Simulation summary

Crystal & Space group & Case & Functional & Result \\
\hline
RhMg$_{2}$ & C2/m, #12 & - & DFT (r2SCAN) & DOS near E$_{F}$ (about ±0.4 eV) 0.317 states/eV per atom \\
Ru$_{5}$Nb & Cmmm, #65 & - & hybrid DFT (HSE06) & DOS near E$_{F}$ (about ±0.4 eV) 0.737 states/eV per atom; isotropic shear modulus μ (Hill approximation) 150.7 GPa; Young's modulus E in the Hill approximation 389.2 GPa; max. Γ phonon freq. (computed cell) 247.1 cm^-1; ν$_{VRH}$ 0.291; longitudinal wave velocity of the polycrystalline aggregate 6.583 km/s \\
Mo$_{9}$W$_{2}$Nb & Immm, #71 & -1.5% isotropic strain within the (010) plane & hybrid DFT (HSE06) & DOS near E$_{F}$ (about ±0.4 eV) 0.423 states/eV per atom; strain energy 11.88 meV atom⁻¹; ⟨σ$_{∥}$⟩ (tension positive) -8.198 GPa \\
NbTa$_{3}$Hf$_{2}$C$_{6}$ & P-3m1, #164 & - & hybrid DFT (HSE06) & DOS near E$_{F}$ (about ±0.4 eV) 0.237 states/eV per atom \\